First-principles data

Compound	Space group	Method	Remark	Enthalpy of mixing ΔH_mix from the F-43m end members InN and GaN [meV atom⁻¹]
InGaN2	#115	WC	doubtful: it includes the strain energy of another functional's geometry	45.80